HfTiIr2Sb2 (Pm)
functional: DFT (r2SCAN)
VB1–VB2 splitting: 0.00 eV

Ca2Pd6Ge (P-3m1, trigonal)
functional: DFT (r2SCAN)
unscreened Drude ħω_p: 4.51 eV
smallest principal Drude plasma energy ħω_p: 3.60 eV
localised surface plasmon Q factor (−ε_1/ε_2) for 633 nm light: 0.06
solar energy absorption of an opaque layer: 41 %
luminous transmittance of a 10 nm thick film: 28 %
width of the photon-energy range with hyperbolic dispersion: 0.00 eV

YSbTe (I4/mmm, tetragonal)
functional: r2SCAN+rVV10
Im ε_inter at ħω = 3 eV: 12
Im ε_inter at ħω = 5 eV: 11

Y6Co2Pt (Immm, orthorhombic)
functional: DFT (r2SCAN)
magnitude of the spin contribution to the cobalt magnetic moment in the presence of SOC: 1.11 μ_B
total spin moment M_spin with spin–orbit coupling (SOC): 0.08 μB per formula unit

YScNiRu (P4mm, tetragonal)
functional: DFT (r2SCAN)
V/N: 17.6 Å³ per atom

K3SmAc2S6 (C2/m, monoclinic)
functional: r2SCAN+rVV10
remark: 4f levels left out
formation energy relative to the convex hull: 12 meV atom⁻¹
volumetric mass density: 4.31 g/cm^3
formation energy with SOC: -2.162 eV/atom

C24H18N4O6PdS2 (P-1, triclinic)
functional: hybrid DFT (HSE06)
calculated minimum direct band gap: 4.29 eV
calculated band gap including spin-orbit coupling: 4.28 eV

La2Y3Si4 (P2_1/c, monoclinic)
functional: DFT (r2SCAN)
site-averaged La spin moment (incl. induced contributions): 0.26 μ_B